Computed values

crystal  system  theory  ground-state partial charge on O from Bader analysis [e]  O Bader charge (core-hole state, incl. hole charge) [e]
hydroxylated monoclinic HfO₂(-111) surface (2.3 terminal OH/nm², 2.3 bridging OH/nm²)  surface O atom (bonded to H and 2 Hf, and to Hf of the adsorbate; donating an H bond to O; 0.5 Å below the adsorbate-free surface's top heavy atom) beside intact adsorbed Hf(MeCp)2Me(OMe), coverage = 0.76/nm2  r2SCAN on r2SCAN+rVV10 geometries  -1.37  -0.85